Within GGA-PBEsol, Be3Ni (No. 139) is found to have a volume of 8.4 Å^3/atom.
Within GGA-PBEsol, the Ag_Mg defect (next to 10 Mg and 2 Sn) in Mg6SnAs (No. 38) (x_Ag = 16.7%) is found to have a density of states N(E) averaged over approximately E_F ± 0.4 eV of 0.331 states/eV per atom.
The Ge_Pt (q = 0) defect (next to 4 Ge and 2 Si) in Pt2GeSi (No. 99) (32-atom simulation cell) was studied in RPBE, where its density of states N(E) averaged over approximately E_F ± 0.4 eV equals 0.309 states/eV per atom.
Within HSE06@PBE, an atomically thin sheet of SnGePCl (No. 31) (1-layer-thick film) is found to have a computed lowest direct band-gap energy E_dir of 1.839 eV.
Within GGA-PBEsol, ScCu2InO4 (No. 12) is found to have an electron band mass of 0.50 m_e.
P substituting for S (next to 6 Mo) in ZrMoCS (P-6m2) (12.5% P) was studied in GGA-PBEsol, where its length of lattice vector a equals 3.306 Å, its unit-cell parameter c equals 11.58 Å, its average distance from the impurity site to the 6 nearest atoms equals 2.490 Å and its atomic volume change ΔΩ/Ω_0 equals -0.179 %.
Within PBE+D3(BJ), the Ga3AsSb2(010) surface (No. 44) (12.9 Å thick) is found to have a computed bandgap of 0.32 eV.
Within GGA-PBE, the BaHgO2(11-20) surface (No. 166) (4.2 Å thick) is found to have an E_surf of 0.29 J m⁻².
Within HSE06@PBE, the SnGeTe2(010) surface (No. 8) (10.7 Å thick) is found to have a computed bandgap of 0.94 eV.
the ScInN2(11-20) surface (No. 156) (5.3 Å thick) was studied in r²SCAN, where its E_surf equals 1.66 J m⁻².
the CdMgO2(10-10) surface (No. 166) (3.6 Å thick) was studied in GGA-PBEsol, where its average nearest-neighbor distance equals 2.086 Å, its film thickness (nucleus to nucleus) equals 2.328 Å and its separation of the closest pair of atoms equals 1.971 Å.
The (10-10) surface of cinnabar-type HgSe (P3121) (6.2 Å film) was studied in r²SCAN, where its average nearest-neighbor distance equals 2.515 Å, its film thickness (nucleus to nucleus) equals 4.569 Å and its separation of the closest pair of atoms equals 2.493 Å.